{"compound": "Al hopping along the Ir/TiN coincidence interface (Ir(111) ∥ TiN(111), Ti-terminated)", "system": "commensurate 16:13 interface supercell, rotated 13.9°, TiN strained 0.8%/0.8%", "method": "DFT-PBEsol", "remark": "the same calculation in r2SCAN missed its lab check; an idealized interface; metastable, as the host can rebuild around the defect", "excess energy of the Al_Ir–V_Ir defect complex over the most favorable Al state there [eV]": 1.45}